Within B2GP-PLYP-D3(BJ)//ωB97X-D3(BJ), the gas-phase dissociative electron attachment e⁻ + Mo(CO)(PMe3) → Mo(PMe3)⁻ + CO (remark: not checked against measurements; spin-contaminated; an electronic state is unsure) is found to have a 0 K thermochemical threshold energy of 1.94 eV.

the gas-phase dissociative ionization e⁻ + AlMe2Et → AlMeEt⁺ + CH3 + 2 e⁻ was studied in CCSD(T)//ωB97X-D3(BJ) (remark: not checked against measurements), where its 0 K thermochemical threshold energy equals 9.64 eV.

Within B2GP-PLYP-D3(BJ)//ωB97X-D3(BJ), the gas-phase dissociative electron attachment e⁻ + CrF3 → CrF2 + F⁻ (remark: not checked against measurements) is found to have a 0 K thermochemical threshold energy of 1.18 eV.

the gas-phase ion-pair formation e⁻ + BH(OMe)2 → BH(OMe)⁺ + OCH3⁻ + e⁻ was studied in PBE0-D3(BJ)//ωB97X-D3(BJ) (remark: not checked against measurements), where its 0 K thermochemical threshold energy equals 10.68 eV.

Within B2GP-PLYP-D3(BJ)//ωB97X-D3(BJ), the electron-induced cleavage of a free W(CO)(NH<sub>3</sub>) molecule into neutral W(NH<sub>3</sub>), the CO⁺ fragment ion and 2 outgoing electrons (remark: not checked against measurements) is found to have a 0 K thermochemical threshold energy of 15.66 eV.

the gas-phase dissociative electron attachment e⁻ + SnMe3(SMe) → SnMe2(SMe)⁻ + CH3 was studied in ωB97M-V//ωB97X-D3(BJ) (remark: not checked against measurements), where its 0 K thermochemical threshold energy equals 0.86 eV.

the gas-phase DEA reaction C<sub>2</sub>H<sub>5</sub>F + e⁻ → CH<sub>3</sub>CHF + H⁻ (parent molecule: fluoroethane) was studied in ωB97M-V//ωB97X-D3(BJ) (remark: not checked against measurements), where its 0 K thermochemical threshold energy equals 3.41 eV.

Within PBE0-D3(BJ)//ωB97X-D3(BJ), the gas-phase dissociative ionization e⁻ + AlMe3(SMe2) → AlMe3⁺ + Me2S + 2 e⁻ (remark: not checked against measurements) is found to have a 0 K thermochemical threshold energy of 9.52 eV.

the gas-phase dissociative electron attachment e⁻ + MoCl3(OtBu) → MoCl2(OtBu)⁻ + Cl was studied in r2SCAN-D4//ωB97X-D3(BJ) (remark: not checked against measurements), where its 0 K thermochemical threshold energy equals 2.14 eV.

Within PBE0-D3(BJ)//ωB97X-D3(BJ), the dipolar dissociation (DD) channel e⁻ + AsO<sub>2</sub>F → O⁻ + [AsOF]⁺ + e⁻ (gas phase) (remark: not checked against measurements) is found to have a 0 K thermochemical threshold energy of 12.42 eV.

Within B2GP-PLYP-D3(BJ)//ωB97X-D3(BJ), the gas-phase electron-impact dissociative ionization e + NHF₂ → NF₂⁺ + H + 2e (remark: not checked against measurements) is found to have a 0 K thermochemical threshold energy of 14.68 eV.

Within B2GP-PLYP-D3(BJ)//ωB97X-D3(BJ), the gas-phase dissociative ionization e⁻ + BMe3(AsH3) → BMe3 + AsH3⁺ + 2 e⁻ (remark: not checked against measurements) is found to have a 0 K thermochemical threshold energy of 9.71 eV.

Within ωB97M-V//ωB97X-D3(BJ), dissociative electron ionisation of an isolated WOF<sub>4</sub> molecule into WF<sub>4</sub>⁺, atomic oxygen and 2 outgoing electrons (remark: not checked against measurements) is found to have a 0 K thermochemical threshold energy of 15.94 eV.

dissociative electron ionisation of an isolated MoFCl<sub>4</sub> molecule into MoCl<sub>4</sub>⁺, atomic fluorine and 2 outgoing electrons was studied in ωB97M-V//ωB97X-D3(BJ) (remark: not checked against measurements), where its 0 K thermochemical threshold energy equals 12.18 eV.

the gas-phase ion-pair formation e⁻ + GaH(NMe2) → GaH⁺ + NMe2⁻ + e⁻ was studied in ωB97M-V//ωB97X-D3(BJ) (remark: not checked against measurements), where its 0 K thermochemical threshold energy equals 9.52 eV.

the gas-phase dissociative ionization e⁻ + NiCp(OH) → Ni(OH)⁺ + Cp + 2 e⁻ was studied in PBE0-D3(BJ)//ωB97X-D3(BJ) (remark: not checked against measurements), where its 0 K thermochemical threshold energy equals 11.79 eV.